Formula; Space group; System; Method; Remark; Isotropic hyperfine constant a(²⁹Si) [MHz]; Silicon-29 dipolar hyperfine coupling constant (A∥ − A_iso)/2 [MHz]
diamond cubic Si; Fd3̄m, no. 227; germanium–gold complex (Ge_Si–Au_Si), charge 0, spin 3/2, about C3v symmetry, nucleus: Si with 4 Si at 2.35 to 2.36 Å, 5.91 Å from the atom with the most spin, mean of 3 alike; r²SCAN on HSE06 geometries; "the ground state is unsure; the isotropic part lacks core polarization"; -8.72; -1.57